Computed values

* a-InZnO (In:Zn = 5:1), O atom (bonded to 3 In; 3.83 Å from the defect) at an O vacancy holding one H (charge -1; as H on metal; the missing O was bonded to 3 In; nearest metals In at 1.7 Å, In at 1.9 Å, In at 2.3 Å, Zn at 3.0 Å and In at 3.8 Å): HSE06 on r2SCAN geometries (remark: such values missed their lab check; a learned potential made the glass; it may ionize in a larger cell; metals trap two of the electrons, and in HSE06 such forms are almost never as stable as charge +1) ¹⁷O quadrupolar coupling constant C_Q 3.27 MHz
* [Ir(C3H4N2)(H2O)5]³⁺(aq), octahedral, singlet, ligand bound by 1 ring N, protonated at ring N; ligand, in any protonation state: pyrazole: ωB97M-V/SMD//B3LYP-D4 with no outer waters IAO charge on Ir 1.37 e, intrinsic atomic orbital charge on the pyrazole ligand 0.35 e, mean IAO fragment charge per aquo ligand 0.26 e, partial charge on the most positive H atom from intrinsic atomic orbital analysis 0.459 e